wurtzite GaN in P63mc, No. 186, Pt incorporated on the Ga sublattice (Pt_Ga), charge -1, spin 1, about C3v symmetry, nucleus: N with 3 Ga at 1.90 to 1.91 Å and 1 Pt at 2.18 Å, 2.18 Å from the atom with the most spin, mean of 3 alike | DD-PBE0 on HSE06 geometries | isotropic hyperfine parameter A_iso of ¹⁴N: 15.5 MHz | axial part b of the ¹⁴N hyperfine interaction (A∥ = a_iso + 2b): 4.23 MHz | ¹⁴N nuclear quadrupole coupling constant: 0.61 MHz | atomic spin population (Voronoi partitioning): 0.188 electrons
wurtzite AlN, S–Hf defect pair (S_N–Hf_Al), charge 0, spin 1, about C3v symmetry, nucleus: N with 3 Al at 1.84 to 1.86 Å and 1 Hf at 2.10 Å, 2.1 Å from the atom with the most spin, mean of 3 alike | PBEsol on HSE06 geometries | isotropic hyperfine parameter A_iso of ¹⁴N: -1.21 MHz | axial part b of the ¹⁴N hyperfine interaction (A∥ = a_iso + 2b): 1.09 MHz | ¹⁴N nuclear quadrupole coupling constant: -0.88 MHz | atomic spin population (Voronoi partitioning): 0.068 electrons